| Crystal | Space group | Theory | Result |
|---|---|---|---|
| Mg17Al11Si | Cm | r2SCAN meta-GGA | average partial charge on magnesium by Bader partitioning 1.37 e; average partial charge on aluminum by Bader partitioning -1.86 e; average partial charge on silicon by Bader partitioning -2.72 e |
| Ca3InSb3 | Pnma | r²SCAN+rVV10 | average partial charge on calcium by Bader partitioning 1.42 e; average partial charge on indium by Bader partitioning 0.30 e; average partial charge on antimony by Bader partitioning -1.52 e |
| VNi12Cu3 | P4/mmm | r2SCAN meta-GGA | average partial charge on vanadium by Bader partitioning 1.17 e; average partial charge on nickel by Bader partitioning -0.11 e; average partial charge on copper by Bader partitioning 0.04 e |
| Pt4Cu7 | P1 | r2SCAN meta-GGA | average partial charge on platinum by Bader partitioning -0.45 e; average partial charge on copper by Bader partitioning 0.26 e |
| LaPtSi | I41md | r2SCAN meta-GGA | average partial charge on lanthanum by Bader partitioning 1.64 e; average partial charge on platinum by Bader partitioning -1.66 e; average partial charge on silicon by Bader partitioning 0.02 e |
| Ba2Pd3ZnSn4 | P-4m2 | r2SCAN meta-GGA | average partial charge on barium by Bader partitioning 1.27 e; average partial charge on palladium by Bader partitioning -0.85 e; average partial charge on zinc by Bader partitioning -0.06 e; average partial charge on tin by Bader partitioning 0.02 e |
| CaFeP2O7 | P-1 | r²SCAN+U | average partial charge on calcium by Bader partitioning 1.68 e; average partial charge on iron by Bader partitioning 1.56 e; average partial charge on phosphorus by Bader partitioning 3.88 e; average partial charge on oxygen by Bader partitioning -1.57 e |
| MgRuSi4 | I4/mcm | r2SCAN meta-GGA | average partial charge on magnesium by Bader partitioning 1.62 e; average partial charge on ruthenium by Bader partitioning -1.31 e; average partial charge on silicon by Bader partitioning -0.08 e |
| Sc8As4S3 | C2/m | r2SCAN meta-GGA | average partial charge on scandium by Bader partitioning 1.52 e; average partial charge on arsenic by Bader partitioning -1.84 e; average partial charge on sulfur by Bader partitioning -1.60 e |
| LaSbO4 | I41/a | r2SCAN meta-GGA | average partial charge on lanthanum by Bader partitioning 2.27 e; average partial charge on antimony by Bader partitioning 2.91 e; average partial charge on oxygen by Bader partitioning -1.30 e |
| YMgRh4Ga2 | P4/mmm | r2SCAN meta-GGA | average partial charge on yttrium by Bader partitioning 1.61 e; average partial charge on magnesium by Bader partitioning 1.60 e; average partial charge on rhodium by Bader partitioning -0.97 e; average partial charge on gallium by Bader partitioning 0.33 e |
| ordered Mg0.25Cd0.75Te | I-42m | r²SCAN+rVV10 | average partial charge on magnesium by Bader partitioning 1.60 e; average partial charge on cadmium by Bader partitioning 0.61 e; average partial charge on tellurium by Bader partitioning -0.86 e |
| Ti4Ta4Mo3 | C2/m | r2SCAN meta-GGA | average partial charge on titanium by Bader partitioning 0.95 e; average partial charge on tantalum by Bader partitioning -0.26 e; average partial charge on molybdenum by Bader partitioning -0.91 e |
| Er2Ni2Al | Immm | r2SCAN meta-GGA | average partial charge on erbium by Bader partitioning 1.39 e; average partial charge on nickel by Bader partitioning -1.61 e; average partial charge on aluminum by Bader partitioning 0.43 e |
| B2 YbTl | - | r2SCAN meta-GGA | average partial charge on ytterbium by Bader partitioning 1.27 e; average partial charge on thallium by Bader partitioning -1.27 e |
| SrLa2Mn2O7 | I4/mmm | r²SCAN+U | average partial charge on strontium by Bader partitioning 1.64 e; average partial charge on lanthanum by Bader partitioning 2.10 e; average partial charge on manganese by Bader partitioning 1.78 e; average partial charge on oxygen by Bader partitioning -1.34 e |